Computed values

Formula	Symmetry	System	Method	Remark	A$_{iso}$(²⁹Si) [MHz]	²⁹Si anisotropic hyperfine parameter b (with A∥ = a + 2b) [MHz]
4H-SiC	P63mc	Ru on Si's site, 4H polytype, charge +1, spin 1/2, on the hexagonal site of Si, about C1 symmetry, nucleus: Si with 4 C at 1.88 to 1.91 Å, 3.1 Å from the atom with the most spin	r²SCAN on HSE06 geometries	sensitive to the k-mesh; the isotropic part lacks core polarization	-30.5	-4.23